DFT results

## ZrV2B2 in I4/mmm
r2SCAN results
CIELAB lightness L*: 78
CIE a*: -2
CIELAB yellow-blue coordinate b*: 0.00
C*: 2

## Y4Ge3Si in Pmm2
r2SCAN results
CIELAB lightness L*: 70
CIE a*: 1
CIELAB yellow-blue coordinate b*: -5
C*: 5

## NiAsP in Pmn21
r2SCAN results
CIELAB lightness L*: 80
CIE a*: 0.00
CIELAB yellow-blue coordinate b*: 0.00
C*: 0.00

## ZnZr4N3 in P63/mmc
r2SCAN results
CIELAB lightness L*: 82
CIE a*: -5
CIELAB yellow-blue coordinate b*: 2
C*: 6

## La8P3Te4S in R-3m
r2SCAN+rVV10 results
CIELAB lightness L*: 54
CIE a*: -9
CIELAB yellow-blue coordinate b*: -7
C*: 11

## Y4PdGe8 in Pmm2
r2SCAN results
CIELAB lightness L*: 77
CIE a*: 0.00
CIELAB yellow-blue coordinate b*: 2
C*: 2

## ZrFe4Ga in F-43m
r2SCAN results
CIELAB lightness L*: 80
CIE a*: 0.00
CIELAB yellow-blue coordinate b*: 5
C*: 6

## Ca3Ni7C2 in R-3m
r2SCAN results
CIELAB lightness L*: 75
CIE a*: 1
CIELAB yellow-blue coordinate b*: 6
C*: 6

## LaSn2Te4 in Cmcm
r2SCAN+rVV10 results
CIELAB lightness L*: 75
CIE a*: 1
CIELAB yellow-blue coordinate b*: 1
C*: 1

## Sr2Ag in I4/mcm
r2SCAN results
CIELAB lightness L*: 82
CIE a*: 7
CIELAB yellow-blue coordinate b*: -1
C*: 7

## MgHfPd2Ga2 in P-3m1
r2SCAN results
CIELAB lightness L*: 73
CIE a*: 9
CIELAB yellow-blue coordinate b*: -1
C*: 9

## La3Cu4Sb4O2 in I4/mmm
r2SCAN results
CIELAB lightness L*: 75
CIE a*: 1
CIELAB yellow-blue coordinate b*: 3
C*: 3

## Ni3PdGa3Al in R3
r2SCAN results
CIELAB lightness L*: 78
CIE a*: -3
CIELAB yellow-blue coordinate b*: 3
C*: 4

## LaPd4Al8 in I4/mmm
r2SCAN results
CIELAB lightness L*: 79
CIE a*: 2
CIELAB yellow-blue coordinate b*: 3
C*: 4

## Ba2In4GaSn3 in P-4m2
r2SCAN results
CIELAB lightness L*: 82
CIE a*: -1
CIELAB yellow-blue coordinate b*: -1
C*: 1

## NiTeF2 in R-3m
r2SCAN+U+rVV10 results
CIELAB lightness L*: 71
CIE a*: 19
CIELAB yellow-blue coordinate b*: -12
C*: 22

## Y5GaS5 in C2/m
r2SCAN results
CIELAB lightness L*: 54
CIE a*: 3
CIELAB yellow-blue coordinate b*: -2
C*: 4

## Sc2Ir2O7 in Fd-3m
r2SCAN results
CIELAB lightness L*: 47
CIE a*: -1
CIELAB yellow-blue coordinate b*: -9
C*: 9

## TiTaMoRh in F-43m
r2SCAN results
CIELAB lightness L*: 84
CIE a*: -6
CIELAB yellow-blue coordinate b*: -1
C*: 6

## Ba3PdAu in Amm2
r2SCAN results
CIELAB lightness L*: 72
CIE a*: -2
CIELAB yellow-blue coordinate b*: 16
C*: 16

## Cu3Zn13 in Amm2
r2SCAN results
CIELAB lightness L*: 86
CIE a*: -1
CIELAB yellow-blue coordinate b*: -5
C*: 5

## Ca3Ag2Sn in P4/mmm
r2SCAN results
CIELAB lightness L*: 82
CIE a*: 4
CIELAB yellow-blue coordinate b*: 14
C*: 15

## CaPdGa6 in P4/mmm
r2SCAN results
CIELAB lightness L*: 82
CIE a*: 1
CIELAB yellow-blue coordinate b*: -2
C*: 2

## B19 MoRh in Pmma
r2SCAN results
CIELAB lightness L*: 83
CIE a*: -1
CIELAB yellow-blue coordinate b*: -2
C*: 2